Computed values

Crystal; Case; Method; Remark; Effective electron correlation energy (U) [eV]
oxygen interstitial (O_i) in amorphous In-Ga oxide with In:Ga = 1:5; site hosting a peroxo group at defect charge 0, one O having Ga neighbors at 1.97 and 2.01 Å, its partner Ga at 1.95 Å and In at 2.23 Å; HISS; "a learned potential made the glass; not checked against measurements, and a related check on crystals missed; a single hole may be bound too weakly; one site in one model"; -1.02